With r²SCAN ΔSCF on r²SCAN+rVV10 geometries, we obtain for a surface In atom (bonded to 4 O, and to 2 F of the adsorbate; 1.2 Å below the adsorbate-free surface's top heavy atom) beside reacted F2 (split into 2 × F (on In)) on bare bixbyite In2O3(111) (coverage 0.56 per nm²) (remark: its lab check passed, but had no case like this; other products may be lower) an In 3d5/2 core-level shift with respect to the substrate line of 0.68 eV, an initial-state component of the In 3d5/2 binding energy shift with respect to the substrate line of 0.45 eV and an In 3d5/2 core-level shift from the substrate line (final-state part only) of 0.23 eV.